{"compound": "ZnHfN₂", "space_group": "I4₁/amd", "method": "DFT (r2SCAN)", "remark": "has imaginary modes", "electronic permittivity": 8.55, "refractive index": 2.92, "birefringence": 0.064, "reflectance below the gap": 0.240, "electronic polarisability [Å³ per formula unit]": 7.75, "highest polar longitudinal frequency [cm-1]": 697}
{"compound": "Rb₃InS₃", "space_group": "C2/m", "method": "r2SCAN and r2SCAN+rVV10", "electronic permittivity": 3.38, "ionic permittivity": 3.54, "refractive index": 1.84, "birefringence": 0.131, "reflectance below the gap": 0.087, "electronic polarisability [Å³ per formula unit]": 24.6}
{"compound": "FeCH₃PO₃·H₂O", "space_group": "P2₁", "method": "hybrid DFT (HSE06)", "electronic permittivity": 2.51, "refractive index": 1.58, "birefringence": 0.042, "reflectance below the gap": 0.051, "electronic polarisability [Å³ per formula unit]": 9.25}
{"compound": "LiBa₄Sb₃O₁₂", "space_group": "Im3̄m", "method": "DFT (r2SCAN)", "electronic permittivity": 4.06, "ionic permittivity": 20.5, "refractive index": 2.01, "birefringence": 0.000, "reflectance below the gap": 0.113, "electronic polarisability [Å³ per formula unit]": 33.7}
{"compound": "Sr₂PdO₄", "space_group": "Pbam", "method": "DFT (r2SCAN)", "electronic permittivity": 5.76, "ionic permittivity": 7.34, "refractive index": 2.40, "birefringence": 0.534, "reflectance below the gap": 0.169, "electronic polarisability [Å³ per formula unit]": 14.5}
{"compound": "Zn3BeO4", "space_group": "I-42m", "method": "DFT (r2SCAN)", "electronic permittivity": 3.89, "ionic permittivity": 4.81, "refractive index": 1.97, "birefringence": 0.001, "reflectance below the gap": 0.107, "electronic polarisability [Å³ per formula unit]": 9.66}
{"compound": "BeB₂C₂", "space_group": "Pmmn", "method": "hybrid DFT (HSE06)", "electronic permittivity": 7.61, "refractive index": 2.76, "birefringence": 0.498, "reflectance below the gap": 0.219, "electronic polarisability [Å³ per formula unit]": 6.39}
{"compound": "Cu2MgSiSe3S", "space_group": "Cm", "method": "hybrid DFT (HSE06)", "electronic permittivity": 6.19, "refractive index": 2.49, "birefringence": 0.102, "reflectance below the gap": 0.182, "electronic polarisability [Å³ per formula unit]": 25.5}
{"compound": "Lu(SeO₃)Cl", "space_group": "Pnma", "method": "DFT (r2SCAN)", "electronic permittivity": 3.27, "ionic permittivity": 5.12, "refractive index": 1.81, "birefringence": 0.098, "reflectance below the gap": 0.083, "electronic polarisability [Å³ per formula unit]": 11.0}
{"compound": "SrCaHf₂O₆", "space_group": "Pmc2₁", "method": "DFT (r2SCAN)", "electronic permittivity": 4.08, "ionic permittivity": 24.9, "refractive index": 2.02, "birefringence": 0.009, "reflectance below the gap": 0.114, "electronic polarisability [Å³ per formula unit]": 16.0}
{"compound": "MgSc₂SnO₆", "space_group": "R3", "method": "hybrid DFT (HSE06)", "electronic permittivity": 3.76, "refractive index": 1.94, "birefringence": 0.048, "reflectance below the gap": 0.102, "electronic polarisability [Å³ per formula unit]": 13.1}
{"compound": "Ba₂CuO₂Cl", "space_group": "R3̄m", "method": "DFT (r2SCAN)", "electronic permittivity": 3.50, "ionic permittivity": 4.84, "refractive index": 1.87, "birefringence": 0.100, "reflectance below the gap": 0.092, "electronic polarisability [Å³ per formula unit]": 16.3}